Calculated properties

When molybdenum at an interstitial site (Mo_i) in monoclinic hafnia (P21/c) (net magnetization 1 μB (q = +1), 0 μB (q = 0)) is calculated with HISS (remark: the spin is unsure; this method missed its lab check), the (+/0) donor level above the valence band is 5.23 eV and the donor ionization energy (+/0) is 1.35 eV.